Computed values

At the r2SCAN level, CsSb2F7 [C2/m] shows a crystal density of 4.38 g/cm3 and a crystal binding energy relative to isolated atoms of 3.80 eV/atom.
At the LDA level, hexagonal Th7Ge3 [P63mc, no. 186] shows a crystal density of 11.30 g/cm3 and a total DOS at the Fermi energy of 1.29 per eV per atom.
At the optB86b-vdW level, monoclinic TmO(OH) shows a crystal density of 8.03 g/cm3 and an energy above the convex hull of competing phases of -28 meV per atom.
According to r2SCAN, tetragonal Nd2O2I [I4/mmm, no. 139] has a crystal density of 6.82 g/cm3 and an energy above the convex hull of competing phases of 43 meV per atom.
According to r2SCAN, orthorhombic Li4Ge [Pnma, no. 62] has a crystal density of 2.06 g/cm3, an energy above the convex hull of competing phases of 24 meV per atom, a crystal binding energy relative to isolated atoms of 2.35 eV/atom and a total DOS at the Fermi energy of 0.24 per eV per atom.
According to r2SCAN, orthorhombic AgPt3O6 [Cmmm, no. 65] has a crystal density of 11.21 g/cm3, a crystal binding energy relative to isolated atoms of 4.28 eV/atom and a total DOS at the Fermi energy of 0.238 per eV per atom.
According to r2SCAN+D4, triclinic P2H3Br3 [P-1, no. 2] has a crystal density of 2.96 g/cm3 and an energy above the convex hull of competing phases of 42 meV per atom.
According to r2SCAN+U, monoclinic NiVO(PO4) [C2/c, no. 15] has a crystal density of 4.20 g/cm3.